chalcopyrite ZnSiAs₂ (space group No. 122), Cr replacing Zn, in the growth limit that most favours this defect
functional: r²SCAN with HSE06 band edges
formation energy at the VBM for charge state +2: 1.19 eV
formation energy at the VBM for charge state +1: 0.73 eV
formation energy at the VBM for charge state 0: 1.08 eV
formation energy at the VBM for charge state -1: 2.14 eV